Computed values

- orthorhombic Sc₂InO (#63): r²SCAN Λ50 at 300 K (phonon BTE, r2SCAN) 26.0 nm, proportion of heat-carrying phonon scattering due to four-phonon interactions in an r2SCAN BTE calculation at 300 K 10.8 %
- hexagonal CaAgAs (#189): r²SCAN Λ50 at 300 K (phonon BTE, r2SCAN) 19.8 nm, proportion of heat-carrying phonon scattering due to four-phonon interactions in an r2SCAN BTE calculation at 300 K 12.0 %
- melilite-type Er₂Be₂GeO₇: r²SCAN Λ50 at 300 K (phonon BTE, r2SCAN) 74.2 nm, directionally averaged lattice thermal conductivity κl at 300 K for a monoisotopic composition (Peierls–Boltzmann equation, r2SCAN) 4.44 W/(m·K), proportion of heat-carrying phonon scattering due to four-phonon interactions in an r2SCAN BTE calculation at 300 K 10.1 %
- cubic Mg₃NiO₄ (#221): r²SCAN Λ50 at 300 K (phonon BTE, r2SCAN) 206.1 nm, proportion of heat-carrying phonon scattering due to four-phonon interactions in an r2SCAN BTE calculation at 300 K 5.8 %
- CoGa2S4 (I-4): r²SCAN Λ50 at 300 K (phonon BTE, r2SCAN) 156.4 nm, proportion of heat-carrying phonon scattering due to four-phonon interactions in an r2SCAN BTE calculation at 300 K 6.0 %
- orthorhombic LiNiMnO₄ (#74): r²SCAN Λ50 at 300 K (phonon BTE, r2SCAN) 66.0 nm, proportion of heat-carrying phonon scattering due to four-phonon interactions in an r2SCAN BTE calculation at 300 K 2.5 %
- BaInGeF (P4/nmm): r²SCAN Λ50 at 300 K (phonon BTE, r2SCAN) 22.2 nm, proportion of heat-carrying phonon scattering due to four-phonon interactions in an r2SCAN BTE calculation at 300 K 7.4 %
- triclinic BaSbSe₂F (#2): r2SCAN+rVV10 Λ50 at 300 K (phonon BTE, r2SCAN) 10.7 nm, directionally averaged lattice thermal conductivity κl at 300 K for a monoisotopic composition (Peierls–Boltzmann equation, r2SCAN) 1.12 W/(m·K), proportion of heat-carrying phonon scattering due to four-phonon interactions in an r2SCAN BTE calculation at 300 K 16.3 %, κL along the highest-κ direction at 300 K (r2SCAN, BTE) 1.78 W/(m·K)
- orthorhombic Gd₃GaO₆ (#36): r²SCAN Λ50 at 300 K (phonon BTE, r2SCAN) 65.3 nm, proportion of heat-carrying phonon scattering due to four-phonon interactions in an r2SCAN BTE calculation at 300 K 6.0 %
- triclinic Ag₄W₅O₁₇ (#2): r²SCAN Λ50 at 300 K (phonon BTE, r2SCAN) 7.7 nm, proportion of heat-carrying phonon scattering due to four-phonon interactions in an r2SCAN BTE calculation at 300 K 14.8 %
- Sc4Te5Se (C2/m): r²SCAN Λ50 at 300 K (phonon BTE, r2SCAN) 25.0 nm, proportion of heat-carrying phonon scattering due to four-phonon interactions in an r2SCAN BTE calculation at 300 K 7.3 %
- orthorhombic TmCrB₄ (#55): r²SCAN Λ50 at 300 K (phonon BTE, r2SCAN) 503.4 nm, proportion of heat-carrying phonon scattering due to four-phonon interactions in an r2SCAN BTE calculation at 300 K 1.3 %, lattice thermal conductivity enhancement on isotopic purification at 300 K (r2SCAN) 3.6 %
- rhombohedral Hf₄PdC₃ (#166): r2SCAN+rVV10 Λ50 at 300 K (phonon BTE, r2SCAN) 14.2 nm, proportion of heat-carrying phonon scattering due to four-phonon interactions in an r2SCAN BTE calculation at 300 K 11.3 %
- tetragonal AgIn₃Sb₂Te₂ (#115): r2SCAN+rVV10 Λ50 at 300 K (phonon BTE, r2SCAN) 42.6 nm, proportion of heat-carrying phonon scattering due to four-phonon interactions in an r2SCAN BTE calculation at 300 K 28.5 %
- cobalt blue (CoAl₂O₄): r²SCAN Λ50 at 300 K (phonon BTE, r2SCAN) 82.6 nm, proportion of heat-carrying phonon scattering due to four-phonon interactions in an r2SCAN BTE calculation at 300 K 2.7 %
- SrCaYRuO6 (Pc): r²SCAN Λ50 at 300 K (phonon BTE, r2SCAN) 30.3 nm, proportion of heat-carrying phonon scattering due to four-phonon interactions in an r2SCAN BTE calculation at 300 K 11.6 %
- tetragonal CuIn₂AsTe₂ (#119): r²SCAN Λ50 at 300 K (phonon BTE, r2SCAN) 115.0 nm, proportion of heat-carrying phonon scattering due to four-phonon interactions in an r2SCAN BTE calculation at 300 K 16.6 %
- tetragonal ZrTe₄ (#124): r²SCAN Λ50 at 300 K (phonon BTE, r2SCAN) 52.1 nm, proportion of heat-carrying phonon scattering due to four-phonon interactions in an r2SCAN BTE calculation at 300 K 3.4 %, ratio of polycrystalline to single-crystal lattice thermal conductivity for 50 nm grains at 300 K in r2SCAN 49.1 %
- cubic ordered Ga₀.₈₇₅Al₀.₁₂₅P (#216): r²SCAN Λ50 at 300 K (phonon BTE, r2SCAN) 669.1 nm, proportion of heat-carrying phonon scattering due to four-phonon interactions in an r2SCAN BTE calculation at 300 K 9.0 %
- rhombohedral Ge₃Te₄ (#166): r2SCAN+rVV10 Λ50 at 300 K (phonon BTE, r2SCAN) 10.8 nm, proportion of heat-carrying phonon scattering due to four-phonon interactions in an r2SCAN BTE calculation at 300 K 9.5 %
- trigonal Mg₂Ga₂TeS₄ (#164): r2SCAN+rVV10 Λ50 at 300 K (phonon BTE, r2SCAN) 29.9 nm, proportion of heat-carrying phonon scattering due to four-phonon interactions in an r2SCAN BTE calculation at 300 K 6.2 %
- Ca3Ta2O8 (I41/a): r²SCAN Λ50 at 300 K (phonon BTE, r2SCAN) 18.5 nm, proportion of heat-carrying phonon scattering due to four-phonon interactions in an r2SCAN BTE calculation at 300 K 6.4 %
- orthorhombic IrF₄ (#43): r²SCAN Λ50 at 300 K (phonon BTE, r2SCAN) 40.6 nm, proportion of heat-carrying phonon scattering due to four-phonon interactions in an r2SCAN BTE calculation at 300 K 12.2 %
- tetragonal Cu₃AlSe₄ (#121): r²SCAN Λ50 at 300 K (phonon BTE, r2SCAN) 138.3 nm, proportion of heat-carrying phonon scattering due to four-phonon interactions in an r2SCAN BTE calculation at 300 K 18.4 %
- rhombohedral Ca₄RuO₆ (#167): r²SCAN Λ50 at 300 K (phonon BTE, r2SCAN) 22.1 nm, proportion of heat-carrying phonon scattering due to four-phonon interactions in an r2SCAN BTE calculation at 300 K 7.0 %
- monoclinic Na₃YSi₆O₁₅ (#12): r²SCAN Λ50 at 300 K (phonon BTE, r2SCAN) 21.9 nm, proportion of heat-carrying phonon scattering due to four-phonon interactions in an r2SCAN BTE calculation at 300 K 15.8 %
- monoclinic MnZr₂Se₄ (#12): r²SCAN Λ50 at 300 K (phonon BTE, r2SCAN) 25.4 nm, 4ph share of heat-carrying phonon scattering at T = 300 K in r2SCAN 6.17 %
- monoclinic SnSbTe₃ (#11): r2SCAN+rVV10 Λ50 at 300 K (phonon BTE, r2SCAN) 26.6 nm, proportion of heat-carrying phonon scattering due to four-phonon interactions in an r2SCAN BTE calculation at 300 K 7.6 %
- trigonal GeSiTe₃ (#162): r2SCAN+rVV10 Λ50 at 300 K (phonon BTE, r2SCAN) 30.4 nm, proportion of heat-carrying phonon scattering due to four-phonon interactions in an r2SCAN BTE calculation at 300 K 6.0 %
- Y6MnSi2S14 (P3): r²SCAN Λ50 at 300 K (phonon BTE, r2SCAN) 39.0 nm, proportion of heat-carrying phonon scattering due to four-phonon interactions in an r2SCAN BTE calculation at 300 K 5.7 %
- Ba6In2O (P21/c): r²SCAN Λ50 at 300 K (phonon BTE, r2SCAN) 2.3 nm, proportion of heat-carrying phonon scattering due to four-phonon interactions in an r2SCAN BTE calculation at 300 K 20.1 %
- Ruddlesden–Popper Gd₂Ti₂O₅S₂: r²SCAN Λ50 at 300 K (phonon BTE, r2SCAN) 31.6 nm, proportion of heat-carrying phonon scattering due to four-phonon interactions in an r2SCAN BTE calculation at 300 K 5.8 %